Simulation summary

DFT-r2SCAN gives the Cu-for-Al substitution at the coincidence-type interphase boundary between (111)-oriented Al3Sc and (0001)-oriented Ti (substituting for Al 1.2 Å from the interface plane, one solute atom per 0.87 nm², matched at 1:4 surface cells, rotated by 0°, Ti strained by -1.6% and -1.6%) (remark: not checked against measurements; an idealized interface, with no sites tried inside the Ti) a segregation energy from a substitutional site in bulk Al3Sc (negative if bound) of 0.49 eV.